When Rh at the Sn position in rutile SnO2 (P4_2/mnm) (1 of 16 replaced) is calculated with hybrid DFT (HSE06), the energy of substitution is 3.1 eV.